MoP2 (space group C2/m) | PET-OMat-S (machine-learned potential) (remark: without LO-TO splitting) | maximum zone-center phonon frequency (no LO-TO splitting): 453 1/cm
Ag2SnGeBr6 (space group R3) | PET-MAD-S 1.6+D3(BJ) (machine-learned potential) (remark: without LO-TO splitting) | maximum zone-center phonon frequency (no LO-TO splitting): 197 1/cm
HfRh2Ga (space group I4/mmm) | PET-OMat-S (machine-learned potential) (remark: without LO-TO splitting) | maximum zone-center phonon frequency (no LO-TO splitting): 185 1/cm
NbVN2 (space group P3m1) | PBEsol (remark: without LO-TO splitting) | maximum zone-center phonon frequency (no LO-TO splitting): 657 1/cm
In2Se (space group P-3m1), (11-20) plane strained biaxially by -1.5% | LDA (remark: without LO-TO splitting) | maximum zone-center phonon frequency (no LO-TO splitting): 141 1/cm
BiN2F5 (space group Immm), in the unit cell of SbN2F5 | r2SCAN+D3(BJ) (remark: without LO-TO splitting) | maximum zone-center phonon frequency (no LO-TO splitting): 2420 1/cm
TiCu2Al (space group Fm-3m) | r2SCAN (remark: without LO-TO splitting) | maximum zone-center phonon frequency (no LO-TO splitting): 298 1/cm
InAl4As2Sb3 (space group Cm), ε = +2% along [010], all other strain components zero | PBEsol (remark: without LO-TO splitting) | maximum zone-center phonon frequency (no LO-TO splitting): 331 1/cm
BeMg2Zn2Te5 (space group R3m) | r2SCAN (remark: without LO-TO splitting) | maximum zone-center phonon frequency (no LO-TO splitting): 467 1/cm
Cd3ZnS3Te (space group Pm) | HSE06 (remark: without LO-TO splitting) | maximum zone-center phonon frequency (no LO-TO splitting): 294 1/cm
Sr2Li2SiGe (space group P4mm) | r2SCAN (remark: without LO-TO splitting) | maximum zone-center phonon frequency (no LO-TO splitting): 361 1/cm
MgCdSe2 (space group P-4m2), (100) plane strained biaxially by +0.75% | r2SCAN (remark: without LO-TO splitting) | maximum zone-center phonon frequency (no LO-TO splitting): 313 1/cm